When AgCuGeSe3 (Cc) is calculated with HSE06+SOC, the electron effective mass is 0.10 m0.
We ran r2SCAN on Sc4MnGa3 (R-3m) and found that its site-averaged Mn spin moment (incl. induced contributions) is 2.86 μB.
We ran r2SCAN on Ti4Pd4Au (I4/mmm) and found that its Ti-3d N(E_F) per eV per Ti atom is 1.45, its Pd-4d N(E_F) per eV per Pd atom is 0.30 and its Au-5d N(E_F) per eV per Au atom is 0.14.
We ran r2SCAN on Mg2Mn3CrS8 (C2/m) and found that its computed bandgap energy is 0.0 eV.
We ran r2SCAN on Sr2InTeO6 (P21/c) and found that its interband imaginary permittivity ε″ at 0.5 eV is 0.00, its interband imaginary permittivity ε″ at 0.75 eV is 0.00, its interband imaginary permittivity ε″ at 1 eV is 0.00, its interband imaginary permittivity ε″ at 1.25 eV is 0.00, its interband imaginary permittivity ε″ at 1.5 eV is 0.07 and its interband imaginary permittivity ε″ at 2 eV is 1.8.
We ran r2SCAN on Zr3Ni2PtZn3 (P-62m) and found that its DOS(E_F) (with SOC) is 0.61 per eV per atom and its SOC-corrected cohesive energy is 4.51 eV/atom.
We ran r2SCAN on Sc3PdAl3Sn2 (P-62m) and found that its principal component of the electric field gradient at the scandium site is 0.25 ×10²¹ V/m², its EFG asymmetry parameter η at the Sc site is 0.10, its size of the Sc NMR quadrupolar coupling C_Q is 1.35 MHz, its highest ν_NQR(Sc) is 0.288 MHz, its principal component of the electric field gradient at the palladium site is -1.47 ×10²¹ V/m² and its EFG asymmetry parameter η at the Pd site is 0.00.
When Cr2GeO4F2 (Pnma) is calculated with HSE06, the max abs(m) in Cr atomic spheres is 2.41 μB.
We ran r2SCAN on Y2O(CN2)2 (C2/c) and found that its shortest C–N distance is 1.22 Å and its shortest Y–O distance is 2.28 Å.
When Pb2Mn3(HPO4)2(PO4)2 (P21/c) is calculated with r2SCAN+U, the splitting between the top valence band and the next same-spin band is 0.00 eV.
When In8GaSn2 (Immm) is calculated with r2SCAN, the 400–700 nm absorption cross section per volume of a sphere in water in the small-particle limit is 4.6 μm²/μm³ and the 700–1350 nm absorption cross section per volume of a sphere in water in the small-particle limit is 1.2 μm²/μm³.
We ran r2SCAN on K3Na2IrO6 (C2/m) and found that its N(E_F) is 0.55 per eV per atom.